{"formula": "B2 TiRu", "sg": "Pm-3m", "case": "+2.4% uniaxial strain along [110], other dimensions held", "xc": "GGA-PBE", "lowest optical phonon frequency at Γ (imaginary shown as negative) [cm⁻¹]": 200.8}
{"formula": "CoPt2Ni3Si6", "sg": "P4mm", "xc": "SevenNet-l3i5 (machine-learned potential)", "C11 [GPa]": 141.5, "C12 [GPa]": 158.8, "C13 [GPa]": 141.6, "C33 [GPa]": 304.0, "C44 [GPa]": 69.53}
{"formula": "Al2PBi", "sg": "R-3m", "xc": "optB88-vdW", "calculated band gap [eV]": 0.0}
{"formula": "SnGe3", "sg": "P3m1", "case": "uniaxial strain ∥ [0001]: +2.4%", "xc": "GGA-PBEsol", "average volume per atom [Å^3/atom]": 26}